Calculated properties

* Ba6 N2 P1 [#12], (010)-oriented surface, 6.2 Å film: GGA-PBEsol calculated electronic band gap 0.0 eV
* ordered Hf0.5Zr0.5S0.5Se1.5 [#8]: HSE06+D3 average volume per atom 25 Å³ per atom
* Ag2 Fe1 O4 Zn1 [#10], neutral iron-on-silver antisite (Fe_Ag) (site 2 of 2), 32-atom cell: BLYP density of states N(E) averaged over approximately EF ± 0.4 eV 0.566 states/eV per atom, spin polarization P close to the Fermi level -45.82 %, total spin moment ms of the cell 15.85 μB, maximum spin magnetic moment on a single atom 3.167 μB
* As4 K7 Nb1 [#31], potassium-site calcium (Ca_K) (3-fold site), 1 in 14: GGA-PBEsol substitution energy E_sub -0.2 eV
* Cd1 Cu4 Yb1 [#216], neutral interstitial hydrogen (H_i), 24-atom cell, from the pure elements: GGA-PBEsol formation energy E_f 0.2 eV
* ordered Ta0.5Nb0.5Pd2 [#65]: r2SCAN+SOC density of states N(E) averaged over approximately EF ± 0.4 eV 0.536 states/eV per atom
* Br3 Cl1 Os1 [#9], osmium-site niobium (Nb_Os), 1 in 6: rVV10 total spin moment ms of the cell 9 μB, maximum spin magnetic moment on a single atom 1.181 μB
* Al1 Sc2 Zn3 [#194], (10-10)-oriented surface, 4.5 Å film: r²SCAN calculated electronic band gap 0.0 eV